First-principles data

Compound  Case  Theory  Remark  Result
the reaction Mo(N(CH3)2)4* → Mo(CH3NCH2)(N(CH3)2)3* + H* on Mo(110) precovered with 5.7 CH3 per nm²  1.75 nm² cell  r2SCAN+rVV10//rev-vdW-DF2  the same calculation in rev-vdW-DF2 missed its lab check on clean surfaces' barriers  activation barrier from the adsorbed reactant 0.28 eV; energy of the transition state less that on the clean surface, both relative to the gas 3.44 eV
*HCOOH → *HCOO + *H on CH2CHCH2*-precovered Ir(111), 2.9 CH2CHCH2* nm⁻²  lateral cell area: 1.03 nm²  RPBE//rev-vdW-DF2  the reactant is unbound in this method, so this means little  activation barrier from the adsorbed reactant 0.21 eV